First-principles data

Au2In2CuSb in #160 | DFT-HSE06 | D(E) averaged from about 0.2 eV below to about 0.2 eV above E_F 0.310 states/eV per atom
HfNb2C2 in #71 | MS1 | D(E) averaged from about 0.2 eV below to about 0.2 eV above E_F 0.288 states/eV per atom
Pd2Au3In3 in #189 | DFT-PBEsol | D(E) averaged from about 0.2 eV below to about 0.2 eV above E_F 0.228 states/eV per atom | G_VRH 43.54 GPa | Young's modulus (Voigt–Reuss–Hill average) 117.3 GPa | elastic stiffness constant C11 206.4 GPa | elastic stiffness constant C12 117.3 GPa | elastic stiffness constant C13 100.7 GPa
InSn2 in #58 | rev-vdW-DF2 | D(E) averaged from about 0.2 eV below to about 0.2 eV above E_F 0.586 states/eV per atom
Hf2MoSb in #123 | DFT-r2SCAN | D(E) averaged from about 0.2 eV below to about 0.2 eV above E_F 0.642 states/eV per atom | Fermi velocity averaged over the Fermi surface 4.335 10⁵ m/s | isotropically averaged Drude plasma energy 4.589 eV | basal-plane Drude plasma energy ħω_p 4.032 eV | intraband plasma energy for polarisation parallel to the c axis 5.536 eV | orientationally averaged ρλ figure of merit 12.16 10⁻¹⁶ Ω m²
TaW3Mo4 in #47, +0.75% isotropic strain within the (100) plane | DFT-r2SCAN | D(E) averaged from about 0.2 eV below to about 0.2 eV above E_F 0.498 states/eV per atom | half-trace of the in-plane stress tensor (compression negative) 4.097 GPa
Ca3MgCu2 in P4/mmm | DFT-PBEsol | D(E) averaged from about 0.2 eV below to about 0.2 eV above E_F 0.823 states/eV per atom
Ca3InN in Pm-3m | rev-vdW-DF2 | D(E) averaged from about 0.2 eV below to about 0.2 eV above E_F 0.702 states/eV per atom
TiHfMoC3 in #44 | vdW-DF-C09 | D(E) averaged from about 0.2 eV below to about 0.2 eV above E_F 0.328 states/eV per atom
VTiGe in #189 | DFT-r2SCAN | D(E) averaged from about 0.2 eV below to about 0.2 eV above E_F 0.740 states/eV per atom
CaNiAg4 in P-6m2 | r2SCAN+rVV10 | D(E) averaged from about 0.2 eV below to about 0.2 eV above E_F 0.375 states/eV per atom
Ta2Se3 in P21/m | DFT-HSE06 | D(E) averaged from about 0.2 eV below to about 0.2 eV above E_F 0.290 states/eV per atom
Ti2CN in #194 | DFT-r2SCAN | D(E) averaged from about 0.2 eV below to about 0.2 eV above E_F 0.374 states/eV per atom
ordered Mg0.5Zn0.5Sr in #225, at the lattice parameters of MgLa2Zn | optB86b-vdW | D(E) averaged from about 0.2 eV below to about 0.2 eV above E_F 0.626 states/eV per atom | Fermi velocity averaged over the Fermi surface 4.678 10⁵ m/s
Mn2FeAl in #216 | MS-B86bl | D(E) averaged from about 0.2 eV below to about 0.2 eV above E_F 0.928 states/eV per atom | Fermi velocity averaged over the Fermi surface 2.142 10⁵ m/s | spin polarization ratio near the Fermi energy 5.42 % | maximum spin magnetic moment on a single atom 3.377 μB
Sr2Au in #58, -1.2% isotropic strain within the (010) plane | DFT-PBEsol | D(E) averaged from about 0.2 eV below to about 0.2 eV above E_F 0.581 states/eV per atom | E_strained − E_unstrained 0.846 meV atom⁻¹ | half-trace of the in-plane stress tensor (compression negative) -0.355 GPa
RhIr4Al5 in #123 | DFT-r2SCAN | D(E) averaged from about 0.2 eV below to about 0.2 eV above E_F 0.198 states/eV per atom
Pb2Ge3C in #44, at the lattice parameters of Sn2Ge3C | DFT-r2SCAN (remark: doubtful) | D(E) averaged from about 0.2 eV below to about 0.2 eV above E_F 0.156 states/eV per atom
W7Cu in #12 | DFT-HSE06 | D(E) averaged from about 0.2 eV below to about 0.2 eV above E_F 0.332 states/eV per atom
Ti2Si in #71 | rSCAN | D(E) averaged from about 0.2 eV below to about 0.2 eV above E_F 0.639 states/eV per atom | Fermi velocity averaged over the Fermi surface 2.903 10⁵ m/s
Sr2ScO4 in #139 | DFT-PBEsol (remark: doubtful: the average over energy may be far from the value at the Fermi level itself, and can even change the other way) | D(E) averaged from about 0.2 eV below to about 0.2 eV above E_F 1.227 states/eV per atom
TiInSn in Cmcm | vdW-DF-C09 | D(E) averaged from about 0.2 eV below to about 0.2 eV above E_F 0.614 states/eV per atom
Ir5Si in #65, at the lattice parameters of Co5Si | optB88-vdW | D(E) averaged from about 0.2 eV below to about 0.2 eV above E_F 0.514 states/eV per atom
Nb2CSb in P63/mmc, on the lattice of Hf2CSb | MS1 | D(E) averaged from about 0.2 eV below to about 0.2 eV above E_F 0.679 states/eV per atom